* β-Si3N4 (P63/m), Fe on Si's site, in its lowest form at each charge: HSE06 (remark: the spin is unsure; not checked against measurements) (0/-) thermodynamic transition level above the valence band edge 0.75 eV, pressure coefficient of the (0/-1) transition level relative to the valence band maximum 2 meV/GPa, ∂(E$_{CBM}$ − ε(0/-1))/∂P 12 meV/GPa
* rhombohedral LaAlO3 (R-3c), Ce on Al's site: G0W0@r2SCAN + r2SCAN relaxation energies (remark: less sure for a partly filled d or f shell; r2SCAN misplaces the host's 4f levels; the host's gap may be too narrow; not converged with the cell's size; not checked against measurements) (+/0) thermodynamic transition level above the valence band edge 4.50 eV
* monoclinic gallium oxide, S atom occupying an O lattice site, O site in a shell of 3 Ga, mean radius 1.91 Å, charge states +4 and +3 with net moments of 0 μB and 1 μB respectively, the +4 state being metastable: r²SCAN (remark: it has rearranged away from the named sites; the same atoms are lower as another defect; one charge is never the lowest (negative U); this method missed its lab check) (4+/3+) thermodynamic transition level above the valence band edge 0.67 eV, (4+/3+) thermodynamic transition level below the conduction band edge 2.35 eV
* monoclinic HfO2 (P21/c), interstitial Rh, in its lowest form at each charge: HSE06 (remark: not checked against measurements) (+/-) thermodynamic transition level above the valence band edge 4.27 eV, pressure coefficient of the (+1/-1) transition level relative to the valence band maximum -2 meV/GPa, ∂(E$_{CBM}$ − ε(+1/-1))/∂P 3 meV/GPa